r2SCAN+rVV10 gives the (0001) surface of HgSb2O6 (P-31m) (another cut) (remark: may be polar) a specific surface energy of 1.48 J/m2.
PBE gives the (110) surface of Hf<sub>2</sub>MgLiGe<sub>2</sub> (P-4m2) a specific surface energy of 1.20 J/m2.
PBE predicts that the (100) surface of B1 CeS has a specific surface energy of 0.73 J/m2.
PBE gives the (010) surface of LiCs<sub>4</sub>SiO<sub>4</sub> (P-1) a specific surface energy of 0.05 J/m2.
PBE gives the (10-12) surface of AgBaGe (P6<sub>3</sub>/mmc) a specific surface energy of 0.51 J/m2.
PBE predicts that the (001) surface of TlNi<sub>5</sub>KS<sub>2</sub> (P4/mmm) (no spin) has a specific surface energy of 0.30 J/m2.
PBE predicts that the (211) surface of PdLa (Pm-3m) has a specific surface energy of 0.76 J/m2.
r2SCAN+rVV10 predicts that the (331) surface of Tl<sub>2</sub>Pd (Fm-3m) has a specific surface energy of 0.77 J/m2.
r2SCAN+rVV10 predicts that the (0001) surface of Ca<sub>3</sub>O<sub>4</sub>H<sub>2</sub> (R-3m) has a specific surface energy of 0.28 J/m2.
PBE predicts that the (041) surface of RhBa<sub>2</sub> (Cmcm) has a specific surface energy of 0.20 J/m2.
PBE predicts that the (10-11) surface of Pb<sub>3</sub>CuY<sub>5</sub> (P6<sub>3</sub>/mcm) has a specific surface energy of 1.04 J/m2.
PBE predicts that the (001) surface of BaSc6Sb4 (I4/mmm) has a specific surface energy of 0.76 J/m2.
r2SCAN+rVV10 gives the (103) surface of ThCr2Si2-type Pd<sub>2</sub>SrSb<sub>2</sub> a specific surface energy of 0.70 J/m2.
PBE gives the (211) surface of L12 U<sub>3</sub>Si a specific surface energy of 1.94 J/m2.
PBE predicts that the (010) surface of PtBa (Cmcm) has a specific surface energy of 0.33 J/m2.
r2SCAN predicts that the (001) surface of Ti<sub>4</sub>YCaSi<sub>2</sub> (Amm2) has a specific surface energy of 0.64 J/m2.
r2SCAN+rVV10 gives the (101) surface of SrZrO3 (Pnma) a specific surface energy of 0.89 J/m2.
r2SCAN gives the (101) surface of TiP2 (Pnma) a specific surface energy of 1.17 J/m2.
r2SCAN+rVV10 gives the (110) surface of YSbSe (I4/mmm) a specific surface energy of 0.57 J/m2.
r2SCAN predicts that the (110) surface of LuPt2In (Fm-3m) has a specific surface energy of 1.13 J/m2.
r2SCAN predicts that the (211) surface of Pr2MgNi2 (P4/mbm) (no spin) has a specific surface energy of 1.03 J/m2.
PBE predicts that the (311) surface of LiO (Fm-3m) has a specific surface energy of 0.39 J/m2.
r2SCAN+rVV10 gives the (10-1) surface of BaS<sub>2</sub> (C2/c) a specific surface energy of 0.36 J/m2.
r2SCAN predicts that the (310) surface of A15 BeMo<sub>3</sub> has a specific surface energy of 3.01 J/m2.
PBE gives the (001) surface of BiRh<sub>2</sub>RbSb (I4mm) (another cut) a specific surface energy of 0.26 J/m2.
r2SCAN+rVV10 gives the (001) surface of CuY<sub>2</sub>O<sub>2</sub>I<sub>3</sub> (Pm) (another cut) a specific surface energy of 0.13 J/m2.
PBE predicts that the (111) surface of Pd<sub>2</sub>ScY (Fm-3m) has a specific surface energy of 1.20 J/m2.
r2SCAN+rVV10 gives the (001) surface of Zr<sub>2</sub>Ga<sub>2</sub>TeSe (P4mm) a specific surface energy of 0.44 J/m2.
r2SCAN predicts that the (10-12) surface of ZnCaSi (P6<sub>3</sub>/mmc) has a specific surface energy of 1.05 J/m2.
r2SCAN+rVV10 gives the (111) surface of PtCaSr (F-43m) a specific surface energy of 0.64 J/m2.
r2SCAN+rVV10 predicts that the (10-11) surface of BaLiHTe (P3m1) has a specific surface energy of 0.73 J/m2.
r2SCAN+rVV10 predicts that the (011) surface of YCu2 (Imma) has a specific surface energy of 1.38 J/m2.